Simulation summary

crystal & case & theory & remark & E$_{t}$ − E$_{v}$ (0/-1), 4H-SiC [eV] \\
\hline
missing C atom near the interface of SiO$_{2}$ on the polar faces of 4H-SiC & interface 1: SiO$_{2}$ on Si-face 4H-SiC(0001), depth in SiC: 1.3 Å, nearest neighbors of site: 4 Si & r2SCAN & one site in one model; a metastable level in HSE06; includes a wider rearrangement of the stack; the same calculation in HSE06 missed its lab check & 2.36 \\